At the GGA-PBEsol level, CoPt₂Cu₄(010) in No. 71 (3.6 Å thin film) shows a density of states within about 0.2 eV of the Fermi level of 0.994 states/eV per atom, a spin polarisation near the Fermi level of -57.28 % and a largest spin moment on one atom of 1.998 μB.

At the HSEsol level, TaAu₅(010) in No. 38 (4.2 Å thin film) shows a density of states within about 0.2 eV of the Fermi level of 0.366 states/eV per atom.

According to HSE, the (11-20) surface of Au2AgZn in R-3m (7.2 Å film) (remark: doubtful) has a density of states within about 0.2 eV of the Fermi level of 0.260 states/eV per atom.

According to GGA-PBEsol, PdZn₃(100) in No. 139 (3.8 Å thin film) (remark: doubtful) has a density of states within about 0.2 eV of the Fermi level of 0.415 states/eV per atom.

According to GGA-PBEsol, the (100) surface of Fe2CoPt in I-4m2 (5.4 Å film) has a density of states within about 0.2 eV of the Fermi level of 1.124 states/eV per atom, a spin polarisation near the Fermi level of -63.71 % and a largest spin moment on one atom of 2.994 μB.

According to HSE03, the (100) surface of SrRuIrGa2 in I-4m2 (6.4 Å film) has a density of states within about 0.2 eV of the Fermi level of 0.539 states/eV per atom.

According to r²SCAN, Mg₆Si₂N(111) in No. 225 (19.5 Å thin film) has a density of states within about 0.2 eV of the Fermi level of 0.302 states/eV per atom.

According to rev-vdW-DF2, YSc₄(110) in No. 139 (9.3 Å thin film) has a density of states within about 0.2 eV of the Fermi level of 2.533 states/eV per atom.

At the LDA level, ZrAuGa in No. 187 shows a density of states within about 0.2 eV of the Fermi level of 0.332 states/eV per atom.

According to HSE, ordered Ba₂.₅Ca₀.₅Mg₂(101) in No. 123 (12.7 Å thin film) (remark: doubtful) has a density of states within about 0.2 eV of the Fermi level of 0.948 states/eV per atom.

According to LDA, Ti₄FePd₃(110) in No. 123 (10.0 Å thin film) has a density of states within about 0.2 eV of the Fermi level of 1.067 states/eV per atom.

At the r²SCAN level, La₄Cu₂O(100) in No. 139 (7.4 Å thin film) shows a density of states within about 0.2 eV of the Fermi level of 1.110 states/eV per atom.

At the r²SCAN+rVV10 level, the (101) surface of Y5RhPd4 in P4/mmm (10.1 Å film) shows a density of states within about 0.2 eV of the Fermi level of 0.530 states/eV per atom.

According to HSE, a thin film exposing the (100) face of Pd₈SbTe₂ (approximately 7 Å thick, indexed in the ordered unit cell, with S on the outermost Te sites) has a density of states within about 0.2 eV of the Fermi level of 0.247 states/eV per atom.

At the BEEF-vdW level, Ti₂Co₂Pd in No. 127 shows a density of states within about 0.2 eV of the Fermi level of 0.938 states/eV per atom.

At the HISS+SOC level, RuIrCuAl(110) in No. 99 (4.0 Å thin film) shows a density of states within about 0.2 eV of the Fermi level of 0.385 states/eV per atom.

At the HSE level, IrAl₃(100) in No. 136 (6.5 Å thin film) shows a density of states within about 0.2 eV of the Fermi level of 0.307 states/eV per atom.

At the HSE level, CaTiIr₂Ge(100) in No. 119 (4.0 Å thin film) shows a density of states within about 0.2 eV of the Fermi level of 0.544 states/eV per atom.

According to WC, the (100) surface of LaRh2Si2N in I4/mmm (4.0 Å film) has a density of states within about 0.2 eV of the Fermi level of 0.547 states/eV per atom.

At the r²SCAN level, Nb₃Ni₂(110) in No. 139 (4.5 Å thin film) shows a density of states within about 0.2 eV of the Fermi level of 1.153 states/eV per atom.

At the GGA-PBEsol level, the (101) surface of CaPd4Sn2 in I4/mcm (5.8 Å film) shows a density of states within about 0.2 eV of the Fermi level of 0.420 states/eV per atom.

At the GGA-PBEsol level, Fe₄Pd₃Ni(010) in No. 12 (6.8 Å thin film) shows a density of states within about 0.2 eV of the Fermi level of 0.947 states/eV per atom and a largest spin moment on one atom of 3.123 μB.

At the r²SCAN+rVV10 level, MgAg₂Cu(100) in No. 119 (3.9 Å thin film) shows a density of states within about 0.2 eV of the Fermi level of 0.372 states/eV per atom.

According to rev-vdW-DF2, HfSTe in No. 11 has a density of states within about 0.2 eV of the Fermi level of 0.128 states/eV per atom.